Na3BN2 (space group P2_1/c, monoclinic) | DFT-HSE06 | calculated bandgap energy: 2.9 eV
Zr5N6 (space group C2/m) | DFT-r2SCAN | crystal density: 6.23 g/cm³ | E_coh per atom: 6.97 eV per atom | Fermi-level density of states: 0.216 per eV per atom